Ba-doped tetragonal (P42/nmc) Hf₀.₂₅Zr₀.₇₅O₂ with Ba on 3.12% of cation sites and compensating vacancies on 1.56% of O sites, fully relaxed, single Zr₂₄Hf₇BaO₆₃ SQS by HSE06 on r2SCAN+rVV10 geometries (remark: the same calculation in r2SCAN+rVV10 missed its lab check) -> energy relative to the polar Pca21 phase 29.8 meV per formula unit
(Sc, Mo):HfO₂, antipolar orthorhombic Pbca, Sc/(all cations) = 12.5%, Mo/(all cations) = 6.25%, fully relaxed, single Hf₂₆Sc₄Mo₂O₆₄ SQS by DFT-r2SCAN (remark: not checked against measurements) -> energy relative to the polar Pca21 phase -3.7 meV per formula unit
antipolar orthorhombic (Pbca) HfO2 with Se on 1.56% of the anion sites, fully relaxed Hf₃₂O₆₃Se supercell by r2SCAN+rVV10 (remark: not checked against measurements) -> energy relative to the polar Pca21 phase -21.3 meV per formula unit
P21/c monoclinic phase of Hf₀.₇₅Zr₀.₂₅O₂ with Ti dopants occupying 3.12% of cation sites, fully relaxed, single Hf₂₃Zr₈TiO₆₄ SQS by DFT-PBEsol (remark: not checked against measurements) -> energy relative to the polar Pca21 phase -60.6 meV per formula unit
(Ca, Nb):HfO₂, antipolar orthorhombic Pbca, Ca/(all cations) = 6.25%, Nb/(all cations) = 12.5%, fully relaxed, single Hf₂₆Nb₄Ca₂O₆₄ SQS by HSE06 on r2SCAN+rVV10 geometries (remark: not checked against measurements) -> energy relative to the polar Pca21 phase -8.6 meV per formula unit
Y-doped tetragonal (P42/nmc) Hf₀.₂₅Zr₀.₇₅O₂ with Y on 12.5% of cation sites and compensating vacancies on 3.12% of O sites, fully relaxed, single Zr₂₁Hf₇Y₄O₆₂ SQS by DFT-r2SCAN (remark: the same calculation in r2SCAN+rVV10 missed its lab check; a more distorted form of the stress-free polar phase is lower) -> energy relative to the polar Pca21 phase -39.5 meV per formula unit
ZrO₂:Mg,W (3.12 and 3.12 cat%, respectively) in the monoclinic P21/c phase, fully relaxed, single Zr₃₀MgWO₆₄ SQS by r2SCAN+rVV10 (remark: not checked against measurements) -> energy relative to the polar Pca21 phase -32.9 meV per formula unit
Hf₀.₅Zr₀.₅O₂ + 6.25 at.% Tm (cation basis), orthorhombic Pbca, antipolar, with 1.56% of O sites empty to balance the dopant charge, fully relaxed, single Hf₁₅Zr₁₅Tm₂O₆₃ SQS by HSE06 on r2SCAN+rVV10 geometries (remark: not checked against measurements) -> energy relative to the polar Pca21 phase -7.0 meV per formula unit
Pr-doped tetragonal (P42/nmc) ZrO₂ with Pr on 6.25% of cation sites and compensating vacancies on 1.56% of O sites, fully relaxed, single Zr₃₀Pr₂O₆₃ SQS by DFT-PBEsol (remark: the same calculation in r2SCAN+rVV10 missed its lab check) -> energy relative to the polar Pca21 phase -0.5 meV per formula unit
antipolar orthorhombic Hf₀.₅Zr₀.₅O₂ (Pbca) with 12.5% of the cations replaced by Ta and 6.25% of the anions by N, fully relaxed, single Hf₁₄Zr₁₄Ta₄O₆₀N₄ SQS by r2SCAN+rVV10 (remark: not checked against measurements) -> energy relative to the polar Pca21 phase -9.4 meV per formula unit
Hf₀.₂₅Zr₀.₇₅O₂ + 6.25 at.% Mg (cation basis), orthorhombic Pbca, antipolar, with 3.12% of O sites empty to balance the dopant charge, fully relaxed, single Zr₂₃Hf₇Mg₂O₆₂ SQS by HSE06 on r2SCAN+rVV10 geometries (remark: not checked against measurements) -> energy relative to the polar Pca21 phase -4.7 meV per formula unit
m-ZrO₂ (space group P21/c) with substitutional La at 6.25% and Sc at 6.25% of cation sites plus charge-compensating vacancies at 3.12% of O sites, fully relaxed, single Zr₂₈La₂Sc₂O₆₂ SQS by DFT (LDA) (remark: not checked against measurements; a more distorted form of the stress-free polar phase is lower) -> energy relative to the polar Pca21 phase -20.0 meV per formula unit
Hf₀.₇₅Zr₀.₂₅O₂ + 12.5 at.% Sc (cation basis), orthorhombic Pbca, antipolar, with 3.12% of O sites empty to balance the dopant charge, fully relaxed, single Hf₂₁Zr₇Sc₄O₆₂ SQS by r2SCAN+rVV10 (remark: not checked against measurements) -> energy relative to the polar Pca21 phase -8.1 meV per formula unit
tetragonal (P42/nmc) ZrO2 with La on 12.5% of the cation sites and Mo on 6.25% of the cation sites, stress-free, one quasi-random Zr26La4Mo2O64 cell by r2SCAN+rVV10 (remark: this method missed its lab check; the tetragonal cell is distorted, and is tetragonal only on average) -> energy relative to the polar Pca21 phase -35.4 meV per formula unit
tetragonal (P42/nmc) HfO2 with Tm on 6.25% of the cation sites and compensating vacancies on 1.56% of the O sites, stress-free, one quasi-random Hf30Tm2O63 cell by DFT-r2SCAN (remark: the same calculation in r2SCAN+rVV10 missed its lab check; the tetragonal cell has distorted in this method) -> energy relative to the polar Pca21 phase 44.4 meV per formula unit
antipolar orthorhombic (Pbca) ZrO2 with Tm on 18.8% of the cation sites and compensating vacancies on 4.69% of the O sites, stress-free, one quasi-random Zr26Tm6O61 cell by DFT-r2SCAN (remark: not checked against measurements; the polar phase is strongly distorted; a more distorted form of the stress-free antipolar phase is lower) -> energy relative to the polar Pca21 phase 4.2 meV per formula unit
tetragonal polymorph of Hf₀.₅Zr₀.₅O₂ (P42/nmc) with 3.12% of its cation sites taken by Si and 3.12% by Ce, fully relaxed, single Hf₁₅Zr₁₅SiCeO₆₄ SQS by HSE06 on r2SCAN+rVV10 geometries (remark: the same calculation in r2SCAN+rVV10 missed its lab check; the tetragonal cell is distorted, and is tetragonal only on average) -> energy relative to the polar Pca21 phase -7.2 meV per formula unit
Cr-substituted m-phase HfO₂ (P21/c) with a Cr cation fraction of 12.5% and a compensating O-vacancy fraction of 3.12%, fully relaxed, single Hf₂₈Cr₄O₆₂ SQS by HSE06 on r2SCAN+rVV10 geometries (remark: not checked against measurements) -> energy relative to the polar Pca21 phase -75.4 meV per formula unit
tetragonal (P42/nmc) HfO2 with Mg on 6.25% of the cation sites and Ta on 12.5% of the cation sites, stress-free, one quasi-random Hf26Ta4Mg2O64 cell by r2SCAN+rVV10 (remark: this method missed its lab check; the tetragonal cell is distorted, and is tetragonal only on average) -> energy relative to the polar Pca21 phase 57.2 meV per formula unit
Tb-substituted m-phase Hf₀.₅Zr₀.₅O₂ (P21/c) with a Tb cation fraction of 6.25% and a compensating O-vacancy fraction of 1.56%, fully relaxed, single Hf₁₅Zr₁₅Tb₂O₆₃ SQS by DFT (LDA) (remark: not checked against measurements) -> energy relative to the polar Pca21 phase -31.0 meV per formula unit
Ba-doped Pbcn Hf₀.₇₅Zr₀.₂₅O₂ (3.12 cat.% Ba) with compensating O vacancies on 1.56% of O sites, fully relaxed, single Hf₂₃Zr₈BaO₆₃ SQS by HSE06 on r2SCAN+rVV10 geometries (remark: not checked against measurements) -> energy relative to the polar Pca21 phase 19.5 meV per formula unit
scandium- and tungsten-codoped HfO₂, space group Pbcn (No. 60), cation-site fractions 12.5% Sc and 6.25% W, fully relaxed, single Hf₂₆Sc₄W₂O₆₄ SQS by HSE06 on r2SCAN+rVV10 geometries (remark: not checked against measurements) -> energy relative to the polar Pca21 phase -36.3 meV per formula unit
tetragonal (P42/nmc) Hf0.5Zr0.5O2 with Sr on 6.25% of the cation sites and W on 6.25% of the cation sites, stress-free, one quasi-random Hf14Zr14Sr2W2O64 cell by DFT (LDA) (remark: the same calculation in r2SCAN+rVV10 missed its lab check; the tetragonal cell is distorted, and is tetragonal only on average) -> energy relative to the polar Pca21 phase -7.1 meV per formula unit
(Ca, W):Hf₀.₅Zr₀.₅O₂, antipolar orthorhombic Pbca, Ca/(all cations) = 3.12%, W/(all cations) = 3.12%, fully relaxed, single Hf₁₅Zr₁₅CaWO₆₄ SQS by DFT (LDA) (remark: not checked against measurements) -> energy relative to the polar Pca21 phase -17.1 meV per formula unit